First-principles data

polar orthorhombic (Pca21) HfO₂ with Ce on 6.25% of the cation sites, in-plane lattice fixed to the polar phase's (001) plane at -3% biaxial strain, most stable orientation of this phase, one Hf₃₀Ce₂O₆₄ special quasirandom structure | HSE06 on r²SCAN+rVV10 geometries (remark: not checked against measurements) | highest filled level relative to the polar Pca21 film's (aligned at the anions) -0.09 eV | lowest empty level relative to the polar Pca21 film's (aligned at the anions) -0.14 eV
cerium-doped Hf₀.₅Zr₀.₅O₂, monoclinic P21/c polymorph, 6.25% cation-site doping, in-plane lattice fixed to the polar phase's (111) plane at +3% biaxial strain, most stable orientation of this phase, one Hf₁₅Zr₁₅Ce₂O₆₄ special quasirandom structure | HSE06 on r²SCAN+rVV10 geometries (remark: not checked against measurements) | highest filled level relative to the polar Pca21 film's (aligned at the anions) -0.15 eV | lowest empty level relative to the polar Pca21 film's (aligned at the anions) 0.15 eV
t-Hf₀.₅Zr₀.₅O₂:Ga (P42/nmc) with 6.25% Ga on the cation sublattice and 1.56% charge-compensating V_O on the O sublattice, in-plane lattice fixed to the polar phase's (111) plane at 0% biaxial strain, most stable orientation of this phase, one Hf₁₅Zr₁₅Ga₂O₆₃ special quasirandom structure | HSE06 on r²SCAN+rVV10 geometries (remark: not checked against measurements; the tetragonal cell is distorted, and is tetragonal only on average) | highest filled level relative to the polar Pca21 film's (aligned at the anions) -0.13 eV | lowest empty level relative to the polar Pca21 film's (aligned at the anions) 0.52 eV
magnesium-doped ZrO₂, monoclinic P21/c polymorph, 3.12% cation-site substitution, 1.56% of O sites vacant as compensation, in-plane lattice fixed to the polar phase's (001) plane at -3% biaxial strain, most stable orientation of this phase, one Zr₃₁MgO₆₃ special quasirandom structure | HSE06 on r²SCAN+rVV10 geometries (remark: not checked against measurements) | highest filled level relative to the polar Pca21 film's (aligned at the anions) -0.10 eV | lowest empty level relative to the polar Pca21 film's (aligned at the anions) -0.04 eV
La-doped polar orthorhombic Hf₀.₅Zr₀.₅O₂ (Pca2₁) with La on 6.25% of cation sites and charge-compensating vacancies on 1.56% of O sites, in-plane lattice fixed to the polar phase's (001) plane at +3% biaxial strain, most stable orientation of this phase, one Hf₁₅Zr₁₅La₂O₆₃ special quasirandom structure | HSE06 on r²SCAN+rVV10 geometries (remark: not checked against measurements) | highest filled level relative to the polar Pca21 film's (aligned at the anions) -0.03 eV | lowest empty level relative to the polar Pca21 film's (aligned at the anions) 0.11 eV
gadolinium-doped ZrO₂, monoclinic P21/c polymorph, 6.25% cation-site substitution, 1.56% of O sites vacant as compensation, in-plane lattice fixed to the polar phase's (001) plane at +3% biaxial strain, most stable orientation of this phase, one Zr₃₀Gd₂O₆₃ special quasirandom structure | HSE06 on r²SCAN+rVV10 geometries (remark: not checked against measurements; 4f levels left out) | highest filled level relative to the polar Pca21 film's (aligned at the anions) 0.03 eV | lowest empty level relative to the polar Pca21 film's (aligned at the anions) 0.27 eV
aluminum-doped Hf₀.₅Zr₀.₅O₂, monoclinic P21/c polymorph, 6.25% cation-site substitution, 1.56% of O sites vacant as compensation, in-plane lattice fixed to the polar phase's (001) plane at 0% biaxial strain, most stable orientation of this phase, one Hf₁₅Zr₁₅Al₂O₆₃ special quasirandom structure | HSE06 on r²SCAN+rVV10 geometries (remark: not checked against measurements) | highest filled level relative to the polar Pca21 film's (aligned at the anions) -0.02 eV | lowest empty level relative to the polar Pca21 film's (aligned at the anions) 0.19 eV
monoclinic (P21/c) HfO2 with Sr on 3.12% of the cation sites and compensating vacancies on 1.56% of the O sites, clamped to the polar phase's (111) plane at -2% biaxial strain, in its own lowest orientation, one quasi-random Hf31SrO63 cell | HSE06 on r²SCAN+rVV10 geometries (remark: not checked against measurements; the monoclinic phase is strongly distorted) | highest filled level relative to the polar Pca21 film's (aligned at the anions) 0.03 eV | lowest empty level relative to the polar Pca21 film's (aligned at the anions) 0.35 eV
polar orthorhombic (Pca21) Hf0.5Zr0.5O2 with Gd on 6.25% of the cation sites and compensating vacancies on 1.56% of the O sites, clamped to the polar phase's (001) plane at +3% biaxial strain, in its own lowest orientation, one quasi-random Hf15Zr15Gd2O63 cell | HSE06 on r²SCAN+rVV10 geometries (remark: not checked against measurements; 4f levels left out) | highest filled level relative to the polar Pca21 film's (aligned at the anions) -0.02 eV | lowest empty level relative to the polar Pca21 film's (aligned at the anions) 0.06 eV
orthorhombic Pca2₁ HfO₂, film constrained in plane to the (001) net of the polar phase, biaxially strained by +1%, in its own energetically favored orientation | HSE06 on r²SCAN+rVV10 geometries (remark: not checked against measurements) | highest filled level relative to the polar Pca21 film's (aligned at the anions) -0.01 eV | lowest empty level relative to the polar Pca21 film's (aligned at the anions) -0.02 eV
antipolar orthorhombic (Pbca) HfO2 with Al on 6.25% of the cation sites and compensating vacancies on 1.56% of the O sites, clamped to the polar phase's (001) plane at -2% biaxial strain, in its own lowest orientation, one quasi-random Hf30Al2O63 cell | HSE06 on r²SCAN+rVV10 geometries (remark: not checked against measurements) | highest filled level relative to the polar Pca21 film's (aligned at the anions) -0.02 eV | lowest empty level relative to the polar Pca21 film's (aligned at the anions) -0.22 eV
tetragonal (P42/nmc) Hf0.5Zr0.5O2 with Y on 6.25% of the cation sites and compensating vacancies on 1.56% of the O sites, clamped to the polar phase's (111) plane at 0% biaxial strain, in its own lowest orientation, one quasi-random Hf15Zr15Y2O63 cell | HSE06 on r²SCAN+rVV10 geometries (remark: not checked against measurements) | highest filled level relative to the polar Pca21 film's (aligned at the anions) -0.13 eV | lowest empty level relative to the polar Pca21 film's (aligned at the anions) 0.80 eV
antipolar orthorhombic (Pbca) ZrO2 with Ce on 6.25% of the cation sites, clamped to the polar phase's (111) plane at +2% biaxial strain, in its own lowest orientation, one quasi-random Zr30Ce2O64 cell | HSE06 on r²SCAN+rVV10 geometries (remark: not checked against measurements) | highest filled level relative to the polar Pca21 film's (aligned at the anions) -0.06 eV | lowest empty level relative to the polar Pca21 film's (aligned at the anions) -0.07 eV
magnesium-doped HfO₂, antipolar orthorhombic phase (Pbca), 3.12% of cation sites doped, 1.56% of oxygen sites vacant as compensation, in-plane lattice fixed to the polar phase's (111) plane at -3% biaxial strain, most stable orientation of this phase, one Hf₃₁MgO₆₃ special quasirandom structure | HSE06 on r²SCAN+rVV10 geometries (remark: not checked against measurements) | highest filled level relative to the polar Pca21 film's (aligned at the anions) -0.07 eV | lowest empty level relative to the polar Pca21 film's (aligned at the anions) 0.06 eV
scandium-doped Hf₀.₅Zr₀.₅O₂, antipolar orthorhombic phase (Pbca), 6.25% of cation sites doped, 1.56% of oxygen sites vacant as compensation, in-plane lattice fixed to the polar phase's (001) plane at -2% biaxial strain, most stable orientation of this phase, one Hf₁₅Zr₁₅Sc₂O₆₃ special quasirandom structure | HSE06 on r²SCAN+rVV10 geometries (remark: not checked against measurements) | highest filled level relative to the polar Pca21 film's (aligned at the anions) -0.17 eV | lowest empty level relative to the polar Pca21 film's (aligned at the anions) -0.05 eV
strontium-doped ZrO₂, monoclinic P21/c polymorph, 3.12% cation-site substitution, 1.56% of O sites vacant as compensation, in-plane lattice fixed to the polar phase's (001) plane at -2% biaxial strain, most stable orientation of this phase, one Zr₃₁SrO₆₃ special quasirandom structure | HSE06 on r²SCAN+rVV10 geometries (remark: not checked against measurements) | highest filled level relative to the polar Pca21 film's (aligned at the anions) -0.08 eV | lowest empty level relative to the polar Pca21 film's (aligned at the anions) 0.04 eV
antipolar o-ZrO₂ (Pbca) with Si substituted at 6.25% of the cation sites, in-plane lattice fixed to the polar phase's (111) plane at +1% biaxial strain, most stable orientation of this phase, one Zr₃₀Si₂O₆₄ special quasirandom structure | HSE06 on r²SCAN+rVV10 geometries (remark: not checked against measurements; the polar phase is strongly distorted) | highest filled level relative to the polar Pca21 film's (aligned at the anions) 0.06 eV | lowest empty level relative to the polar Pca21 film's (aligned at the anions) -0.29 eV
polar orthorhombic (Pca21) HfO2 with Ba on 3.12% of the cation sites and compensating vacancies on 1.56% of the O sites, clamped to the polar phase's (001) plane at +1% biaxial strain, in its own lowest orientation, one quasi-random Hf31BaO63 cell | HSE06 on r²SCAN+rVV10 geometries (remark: not checked against measurements) | highest filled level relative to the polar Pca21 film's (aligned at the anions) -0.01 eV | lowest empty level relative to the polar Pca21 film's (aligned at the anions) 0.07 eV
antipolar o-Hf₀.₅Zr₀.₅O₂ (Pbca) with Ge substituted at 6.25% of the cation sites, in-plane lattice fixed to the polar phase's (001) plane at -2% biaxial strain, most stable orientation of this phase, one Hf₁₅Zr₁₅Ge₂O₆₄ special quasirandom structure | HSE06 on r²SCAN+rVV10 geometries (remark: not checked against measurements) | highest filled level relative to the polar Pca21 film's (aligned at the anions) 0.08 eV | lowest empty level relative to the polar Pca21 film's (aligned at the anions) -0.21 eV
Y-doped polar orthorhombic ZrO₂ (Pca2₁) with Y on 6.25% of cation sites and charge-compensating vacancies on 1.56% of O sites, in-plane lattice fixed to the polar phase's (111) plane at +1% biaxial strain, most stable orientation of this phase, one Zr₃₀Y₂O₆₃ special quasirandom structure | HSE06 on r²SCAN+rVV10 geometries (remark: not checked against measurements) | highest filled level relative to the polar Pca21 film's (aligned at the anions) 0.00 eV | lowest empty level relative to the polar Pca21 film's (aligned at the anions) 0.00 eV
polar orthorhombic (Pca21) ZrO2 with Ca on 3.12% of the cation sites and compensating vacancies on 1.56% of the O sites, clamped to the polar phase's (001) plane at +1% biaxial strain, in its own lowest orientation, one quasi-random Zr31CaO63 cell | HSE06 on r²SCAN+rVV10 geometries (remark: not checked against measurements) | highest filled level relative to the polar Pca21 film's (aligned at the anions) -0.01 eV | lowest empty level relative to the polar Pca21 film's (aligned at the anions) 0.03 eV
Y/Nb-codoped ZrO₂ in the antipolar Pbca phase, 6.25 cation% Y and 6.25 cation% Nb, in-plane lattice fixed to the polar phase's (001) plane at -2% biaxial strain, most stable orientation of this phase, one Zr₂₈Y₂Nb₂O₆₄ special quasirandom structure | HSE06 on r²SCAN+rVV10 geometries (remark: not checked against measurements) | highest filled level relative to the polar Pca21 film's (aligned at the anions) -0.14 eV | lowest empty level relative to the polar Pca21 film's (aligned at the anions) -0.16 eV
magnesium-doped Hf₀.₅Zr₀.₅O₂, monoclinic P21/c polymorph, 3.12% cation-site substitution, 1.56% of O sites vacant as compensation, in-plane lattice fixed to the polar phase's (001) plane at -2% biaxial strain, most stable orientation of this phase, one Zr₁₆Hf₁₅MgO₆₃ special quasirandom structure | HSE06 on r²SCAN+rVV10 geometries (remark: not checked against measurements) | highest filled level relative to the polar Pca21 film's (aligned at the anions) -0.08 eV | lowest empty level relative to the polar Pca21 film's (aligned at the anions) 0.05 eV
Ca-doped polar orthorhombic Hf₀.₅Zr₀.₅O₂ (Pca2₁) with Ca on 3.12% of cation sites and charge-compensating vacancies on 1.56% of O sites, in-plane lattice fixed to the polar phase's (001) plane at +2% biaxial strain, most stable orientation of this phase, one Zr₁₆Hf₁₅CaO₆₃ special quasirandom structure | HSE06 on r²SCAN+rVV10 geometries (remark: not checked against measurements) | highest filled level relative to the polar Pca21 film's (aligned at the anions) -0.02 eV | lowest empty level relative to the polar Pca21 film's (aligned at the anions) 0.06 eV